crystal  system  theory  remark  quadrupole coupling C_Q of ⁷¹Ga [MHz]
underdense amorphous InGaZnO4 of density 5.53 g/cm³  Ga atom (bonded to 4 O; 3.87 Å from the defect) at an O vacancy holding one H (charge +1; as H on metal; the missing O was bonded to 1 In, 1 Ga and 1 Zn; nearest metals Zn at 1.9 Å, In at 2.1 Å, Ga at 2.7 Å, Zn at 3.4 Å and Zn at 3.4 Å)  LAK on r2SCAN geometries  such values missed their lab check; a learned potential made the glass; includes a lasting rearrangement of the glass  16.7